Within LDA (VWN), InGa<sub>3</sub>Sb<sub>4</sub> [P-43m] (remark: doubtful: it includes the strain energy of another functional's geometry) is found to have an energy of mixing ΔE<sub>mix</sub> (reference states: InSb and GaSb, both in space group F-43m) of 13.08 meV per atom.
Cd<sub>3</sub>MnTe<sub>4</sub> [Pmm2] was studied in DFT (PBEsol), where its max. atomic spin moment m<sub>s</sub> equals 4.098 Bohr magnetons.
A neutral missing Sb atom (v<sub>Sb</sub>) (site 2 of 4) in Sb<sub>4</sub>Se<sub>3</sub>Te<sub>3</sub> [P1] (30-atom cell) was studied in r²SCAN+D4, where its computed max. energy gap near E<sub>F</sub> equals 0.501 eV and its computed HOMO-LUMO gap equals 0.000 eV. As measured, undoped Sb2Se1.5Te1.5 (alloy) has an optical gap of 0.09 eV (optical properties).
Si<sub>2</sub>CN<sub>4</sub> (100) [Aea2] (5.5 Å film) was studied in PET-OMat-S (machine-learned potential), where its E<sub>surf</sub> equals 1.2 J m⁻².
Zr<sub>2</sub>AlN MAX phase (10-10) (11.2 Å film) was studied in AM05, where its computed bandgap energy equals 0.0 eV.
Within SevenNet-l3i5 (machine-learned potential), LiNbS<sub>3</sub> (11-20) [R3c] (6.3 Å film) is found to have an E<sub>surf</sub> of 0.2 J m⁻².
Within hybrid DFT (HSE06), a sheet of LiCuBr2 [P-4m2] (4 layers) is found to have an E<sub>vac</sub> − E<sub>CBM</sub> of 3.0 eV.
Within PBEsol+D3(BJ), CdZn<sub>2</sub>O<sub>3</sub> [R3] is found to have a computed HOMO-LUMO gap of 0.143 eV.
Within DFT-LDA, the (001) face of lithium gallium oxide (LiGaO<sub>2</sub>) [I4<sub>1</sub>/amd] (10.7 Å film) is found to have an E<sub>vac</sub> − E<sub>CBM</sub> of 4.4 eV.
Within PET-MAD-S 1.6 (machine-learned potential), Ge<sub>2</sub>SiN<sub>4</sub> (010) [P2<sub>1</sub>/m] (6.0 Å film) is found to have an E<sub>surf</sub> of 2.4 J m⁻².
Within revPBE, a neutral missing S atom (v<sub>S</sub>) (next to 4 Cd) in Cd<sub>2</sub>HgS<sub>2</sub>Se [P3m1] (24-atom cell, from the pure elements) (remark: doubtful: it includes the strain energy of another functional's geometry) is found to have an energy of formation of 2.4 eV.
Within HSE06@PBE, molybdomenite (lead selenite) is found to have a computed lowest direct band-gap energy E<sub>dir</sub> of 3.941 eV. Experiment gives it a band gap of 3.17 eV.